Calculated properties

1. bare (010) surface of NiSi (space group Pnma, b < a and b < c), Cl atom (bonded to S, and to Ni of the surface; one of 2 alike) of intact adsorbed SOCl2, surface coverage 0.89 nm⁻²: RPBE ΔSCF on r2SCAN+rVV10 geometries (remark: its lab check passed, but had no case like this; the thin slab distorts; the surface is metastable, as it has a lower form; at best metastable, as a reacted form is lower) core-level Cl 2p3/2 binding energy (from the Fermi level, calibrated to one measured line) 198.14 eV